DFT results

Calculations on α-TiBr<sub>3</sub> with rev-vdW-DF2 (remark: has imaginary modes; open d shells are described poorly without a U) yield an energy of a P-1 polymorph relative to this structure of 0.011 eV atom⁻¹.